DFT results

Task: estimate the PET-OMat-S (machine-learned potential) result for the Hf-Ta-Cu compound HfTaCu [P4/mmm].
Answer: bulk modulus 144 GPa

Q: What does PET-MAD-S 1.6 (machine-learned potential) give for rock-salt ZrN [Fm-3m] (+1.6% biaxial strain in the (110) plane)?
A: The energy relative to the unstrained cell is 7.906 meV/atom and the mean in-plane stress, positive in tension is 6.381 GPa.

Q: What does PET-OMat-S (machine-learned potential) give for B$_2$NP [P$\bar{4}$m2]?
A: The shear modulus (Hill average) is 195.3 GPa, the Young's modulus (Hill average) is 454.5 GPa, the elastic constant C11 is 475.3 GPa, the elastic constant C12 is 63.50 GPa, the elastic constant C13 is 117.1 GPa and the elastic constant C33 is 484.2 GPa.

Task: estimate the HSE06 hybrid DFT result for potassium sodium vanadium oxide (KNa$_2$VO$_4$) [I$\bar{4}$2m] (at a pressure of 5 GPa).
Answer: lowest optical phonon at the zone centre (negative if imaginary) 148.9 cm⁻¹

Task: estimate the PET-OMat-S (machine-learned potential) result for the Sc-Ni-Sn compound ScNiSn [P6$_3$mc].
Answer: formation energy -0.63 eV/atom

Task: estimate the DFT (PBEsol) result for Al2Si2O7 [C2/m].
Answer: hole mass (harmonic mean over directions) 1.930 m_e, shear modulus (Hill average) 82.13 GPa, Young's modulus (Hill average) 216.9 GPa, Poisson's ratio (Hill average) 0.320 and longitudinal speed of sound in a polycrystal 9.530 km/s

Q: What does optB88-vdW give for face-centered cubic palladium?
A: The computed band gap is 0.00 eV.
Experimentally, Pd (Fm-3m) has a band gap of 0 eV (a metal, no gap).

Q: What does DFT-LDA give for Al$_2$B$_3$N$_4$As [Imm2]?
A: The formation energy is -0.87 eV/atom.

Q: What does DFT (PBEsol) give for rubidium magnesium indium fluoride (RbMgInF$_4$) [I4mm]?
A: The volume is 16.3 Å³/atom.

Task: estimate the HSE06 hybrid DFT result for yttrium scandium indium selenide (Y$_2$ScIn$_3$Se$_6$) [C2/m].
Answer: hole mass (harmonic mean over directions) 0.216 m_e and energy of mixing from ScInSe2 and YInSe2 in the R-3m structure 5.271 meV/atom

Q: What does r2SCAN+SOC give for ScNi4Au [F-43m] (+2.4% uniaxial strain along [111])?
A: The volume is 13.0 Å³/atom.

Task: estimate the PET-MAD-S 1.6+D3(BJ) (machine-learned potential) result for barium strontium oxide (Ba$_2$SrO$_3$) [P$\bar{3}$m1].
Answer: volume 19.6 Å³/atom

Q: What does PET-OMAD-S (machine-learned potential) give for InGeSb [P2$_1$3] (lattice fixed to that of AuGeSb)?
A: The lowest optical phonon at the zone centre (negative if imaginary) is -41.62 cm⁻¹.

Q: What does DFT (PBEsol) give for InAl3Sb2As2 [Amm2]?
A: The lowest optical phonon at the zone centre (negative if imaginary) is 35.76 cm⁻¹.

Task: estimate the DFT (PBEsol) result for CrAs2 [P63/mmc].
Answer: volume 16.7 Å³/atom

Q: What does WC give for barium palladium telluride (BaPdTe) [F$\bar{4}$3m]?
A: The formation energy is -0.97 eV/atom.

Q: What does r2SCAN meta-GGA give for molybdenum nickel germanide (MoNiGe$_2$) [P4mm] (lattice fixed to that of MoNiCu$_2$) (remark: doubtful: the average over energy may be far from the value at the Fermi level itself, and can even change the other way)?
A: The density of states within about 0.2 eV of the Fermi level is 0.519 states/eV per atom.

Task: estimate the PBEsol+DMFT result for the V-Ru-Ag-Zn compound VRuAgZn [F$\bar{4}$3m].
Answer: largest lasting moment of a d shell in the paramagnet 1.084 μB, largest instantaneous moment of a d shell 2.175 μB and mass enhancement of the quasiparticles 1.785

Task: estimate the PET-OMAD-S (machine-learned potential) result for InB4PSbAs3 [P1].
Answer: shear modulus (Hill average) 76.69 GPa, Young's modulus (Hill average) 186.3 GPa, highest zone-centre vibration of the computed cell 660.7 cm⁻¹, energy of mixing from InB4PSb4 and InB4PAs4 in the I-4 structure 17.03 meV/atom, Poisson's ratio (Hill average) 0.215 and Vickers hardness (empirical estimate) 11.58 GPa

Q: What does DFT-LDA give for zinc tin sulfide (Zn$_2$SnS$_4$) [I$\bar{4}$]?
A: The bulk modulus is 50 GPa.

Task: estimate the PET-MAD-S 1.6 (machine-learned potential) result for tungsten titanium carbide (WTi$_2$C$_3$) [Cm].
Answer: formation energy -0.37 eV/atom

Q: What does DFT-LDA give for the Ni-Ag compound NiAg$_3$ [Pm$\bar{3}$m] (remark: doubtful)?
A: The density of states within about 0.2 eV of the Fermi level is 0.483 states/eV per atom and the mean Fermi velocity is 5.232 10⁵ m/s.

Q: What does r2SCAN meta-GGA give for the Sc-Zr-Sn compound ScZr$_3$Sn$_2$ [P$\bar{4}$m2]?
A: The resistivity times mean free path, ρλ (along c) is 38.48 10⁻¹⁶ Ω m².

Task: estimate the r2SCAN meta-GGA result for MgLa$_2$SiO$_6$ [I4/m] (+1.2% (001) biaxial strain) (remark: without LO-TO splitting).
Answer: highest zone-center phonon 764 cm-1

Task: estimate the r2SCAN meta-GGA result for the Ti-Ta-Zr-Al compound TiTaZrAl$_5$ [P4/mmm].
Answer: resistivity at 300 K 18.1 μΩ cm

Q: What does HSE06 hybrid DFT give for ordered Ge$_{0.2}$Si$_{0.8}$C [I$\bar{4}$]?
A: The computed smallest direct gap is 2.995 eV.

Task: estimate the DFT (PBEsol) result for zinc gallium oxide (Zn$_2$Ga$_2$O$_5$) [R3m].
Answer: lowest optical phonon at the zone centre (negative if imaginary) 63.67 cm⁻¹

Task: estimate the r2SCAN-L result for the Hf-Ti-Rh compound Hf$_2$TiRh [P4/mmm].
Answer: computed band gap 0.00 eV

Task: estimate the HSE06 hybrid DFT result for ordered AgBr$_{0.2}$I$_{0.8}$ [I4/mmm] (-1% (110) biaxial strain).
Answer: computed smallest direct gap 3.202 eV

Task: estimate the DFT (PBEsol) result for magnesium yttrium nickel phosphide (MgYNi$_2$P$_2$) [P$\bar{3}$m1].
Answer: lowest optical phonon at the zone centre (negative if imaginary) 71.28 cm⁻¹, resistivity from phonons at 300 K (in the basal plane) 13.60 μΩ cm, resistivity from phonons at 300 K (along c) 84.67 μΩ cm, electron-phonon coupling constant λ 0.291 and electrons' mean free path at 300 K 9.087 nm

Task: estimate the r2SCAN meta-GGA result for ordered Sr$_{0.5}$Ca$_{0.5}$O [P4/mmm] (at a pressure of 4 GPa).
Answer: volume 15.1 Å³/atom

Q: What does rVV10 give for CuC$_2$NH$_2$Br [P$\bar{1}$] (-2.4% (010) biaxial strain)?
A: The energy relative to the unstrained cell is 1.048 meV/atom and the mean in-plane stress, positive in tension is -0.511 GPa.